{"formula": "ReOCl4", "sg": "I4, no. 79", "case": "neutral V_O center, 30-atom simulation cell, with respect to the elemental phases", "xc": "r2SCAN+rVV10", "remark": "doubtful", "formation energy [eV]": 2.77}
{"formula": "MgAg3Ga3", "sg": "R-3, no. 148", "case": "neutral Mg_i center, 28-atom simulation cell, with respect to the elemental phases", "xc": "PBEsol", "formation energy [eV]": -0.82}
{"formula": "Sc2InN", "sg": "Cmcm, no. 63", "case": "neutral V_N center, 32-atom simulation cell, with respect to the elemental phases", "xc": "MS-PBEl", "remark": "doubtful: it includes the strain energy of another functional's geometry", "formation energy [eV]": 4.02}
{"formula": "Nb2VAu2", "sg": "I4/mmm", "case": "neutral Nb-on-V antisite, 25-atom cell, from the pure elements", "xc": "PBEsol", "formation energy [eV]": -0.16}
{"formula": "ordered W0.5Mo1.5N", "sg": "P-4m2, no. 115", "case": "neutral V_Mo center (site 2 of 3), 24-atom simulation cell, with respect to the elemental phases", "xc": "r2SCAN", "formation energy [eV]": 1.26}
{"formula": "Nb5Ir4Zn", "sg": "P4/mmm, no. 123", "case": "neutral V_Nb center (site 1 of 3), 40-atom simulation cell, with respect to the elemental phases", "xc": "PET-OMat-S (machine-learned potential)", "formation energy [eV]": 2.37}
{"formula": "ZrCuGa", "sg": "P-6m2, no. 187", "case": "neutral V_Zr center (site 1 of 2), 36-atom simulation cell, with respect to the elemental phases", "xc": "SevenNet-l3i5 (machine-learned potential)", "formation energy [eV]": 2.15}
{"formula": "MoGeO4", "sg": "I4_1md, no. 109", "case": "neutral V_Ge center, 24-atom simulation cell, with respect to the elemental phases", "xc": "PBEsol", "remark": "doubtful", "formation energy [eV]": 1.75}
{"formula": "Ti4SnTe8", "sg": "R-3m, no. 166", "case": "neutral V_Ti center (site 2 of 2), 26-atom simulation cell, with respect to the elemental phases", "xc": "SevenNet-0 (machine-learned potential)", "formation energy [eV]": 2.44}
{"formula": "NbRu3Co2Al4", "sg": "P4mm, no. 99", "case": "neutral V_Ru center (next to 8 Al, 1 Co and 5 Ru), 40-atom simulation cell, with respect to the elemental phases", "xc": "PBEsol", "remark": "doubtful", "formation energy [eV]": 1.52}
{"formula": "TaSn4S7Se3", "sg": "P3m1, no. 156", "case": "neutral S_i center, 45-atom simulation cell, with respect to the elemental phases", "xc": "r2SCAN-L", "remark": "doubtful: it includes the strain energy of another functional's geometry", "formation energy [eV]": 1.66}
{"formula": "PtNi5Al6", "sg": "Cmmm, no. 65", "case": "neutral C_i center, 36-atom simulation cell, with respect to the elemental phases", "xc": "PET-OMat-S (machine-learned potential)", "formation energy [eV]": 2.54}
{"formula": "NbMoS2Se2", "sg": "P-6m2, no. 187", "case": "neutral Se_Mo center, 24-atom simulation cell, with respect to the elemental phases", "xc": "r2SCAN", "remark": "doubtful: it includes the strain energy of another functional's geometry", "formation energy [eV]": 5.25}
{"formula": "PbSnS2", "sg": "C2/m, no. 12", "case": "neutral Pb_S center (site 4 of 4), 48-atom simulation cell, with respect to the elemental phases", "xc": "MACE-MPA-0 (machine-learned potential)", "formation energy [eV]": 1.83}
{"formula": "ordered GaAs0.4Sb0.6", "sg": "Cm, no. 8", "case": "neutral V_Ga center (site 2 of 5), 30-atom simulation cell, with respect to the elemental phases", "xc": "PET-MAD-S 1.6 (machine-learned potential)", "formation energy [eV]": 2.97}
{"formula": "Ca3Ir2Si4", "sg": "C2/m, no. 12", "case": "neutral Ir_Si center (next to 3 Ir), 27-atom simulation cell, with respect to the elemental phases", "xc": "PET-MAD-S 1.6 (machine-learned potential)", "formation energy [eV]": 2.06}
{"formula": "InGa6P7", "sg": "P1, no. 1", "case": "neutral V_Ga center (site 2 of 3), 28-atom simulation cell, with respect to the elemental phases", "xc": "PBEsol+D3", "remark": "doubtful: it includes the strain energy of another functional's geometry", "formation energy [eV]": 4.42}
{"formula": "Hf2TiS5Se", "case": "neutral Se_S center (site 2 of 5) in a sheet, 27-atom simulation cell, with respect to the elemental phases", "xc": "HSE06", "remark": "doubtful: it includes the strain energy of another functional's geometry", "formation energy [eV]": 0.28}
{"formula": "HfPt6Ga", "sg": "P4/mmm, no. 123", "case": "neutral V_Pt center (next to 4 Ga and 8 Pt), 32-atom simulation cell, with respect to the elemental phases", "xc": "rMS-RPBEl", "remark": "doubtful: it includes the strain energy of another functional's geometry", "formation energy [eV]": 1.57}
{"formula": "WPt6Au", "sg": "P4/mmm", "case": "neutral W-on-Au antisite, 32-atom cell, from the pure elements", "xc": "HSE06", "remark": "doubtful: it includes the strain energy of another functional's geometry", "formation energy [eV]": -0.34}
{"formula": "LiVN2", "sg": "I-42d", "case": "neutral V-on-Li antisite, 40-atom cell, from the pure elements", "xc": "HSE06", "remark": "doubtful: it includes the strain energy of another functional's geometry", "formation energy [eV]": 0.08}
{"formula": "TiPt2S3Se3", "sg": "Cm, no. 8", "case": "neutral Se_Pt center (next to 3 S and 3 Se), 27-atom simulation cell, with respect to the elemental phases", "xc": "PET-OMat-S+D3(BJ) (machine-learned potential)", "formation energy [eV]": 1.71}
{"formula": "CaPd2GeSi", "sg": "P4/nmm, no. 129", "case": "neutral V_Si center, 40-atom simulation cell, with respect to the elemental phases", "xc": "r2SCAN", "formation energy [eV]": 1.76}
{"formula": "Zr2MnZn", "sg": "P4/mmm, no. 123", "case": "neutral V_Mn center, 32-atom simulation cell, with respect to the elemental phases", "xc": "PBEsol", "formation energy [eV]": 0.96}
{"formula": "TaWS2Se2", "sg": "P3m1, no. 156", "case": "neutral S_Se center (next to 3 W), 24-atom simulation cell, with respect to the elemental phases", "xc": "r2SCAN+rVV10", "remark": "doubtful: it includes the strain energy of another functional's geometry", "formation energy [eV]": -0.49}
{"formula": "HfTa3N6", "sg": "P2_1/m, no. 11", "case": "neutral V_Ta center (site 1 of 3), 40-atom simulation cell, with respect to the elemental phases", "xc": "HSE06", "remark": "doubtful: it includes the strain energy of another functional's geometry", "formation energy [eV]": 6.76}
{"formula": "WPt14Pd", "sg": "P4/mmm, no. 123", "case": "neutral V_Pt center (site 4 of 5), 32-atom simulation cell, with respect to the elemental phases", "xc": "r2SCAN+SOC", "formation energy [eV]": 1.03}
{"formula": "Cs4Rb2SbBi", "sg": "P-6m2, no. 187", "case": "neutral V_Rb center (9-fold site), 32-atom simulation cell, with respect to the elemental phases", "xc": "PBEsol", "formation energy [eV]": 1.14}
{"formula": "NbMo2Se4Te2", "case": "neutral Te_Se center (next to 2 Mo and 1 Nb) in a sheet, 27-atom simulation cell, with respect to the elemental phases", "xc": "PBEsol", "formation energy [eV]": 0.67}
{"formula": "ordered Mg0.875Zn0.125", "sg": "P-6m2, no. 187", "case": "neutral Mg_Zn center, supercell of 48 atoms, under zinc-rich conditions", "xc": "rVV10", "remark": "doubtful: it includes the strain energy of another functional's geometry", "formation energy [eV]": 0.16}
{"formula": "CuHg2GaSe4", "sg": "I-42m, no. 121", "case": "neutral V_Se center, 32-atom simulation cell, with respect to the elemental phases", "xc": "PET-OMat-S+D3(BJ) (machine-learned potential)", "formation energy [eV]": 1.76}
{"formula": "InAl2N3", "sg": "Imm2, no. 44", "case": "neutral V_N center (next to 2 Al), 54-atom simulation cell, with respect to the elemental phases", "xc": "r2SCAN+D4", "formation energy [eV]": 3.58}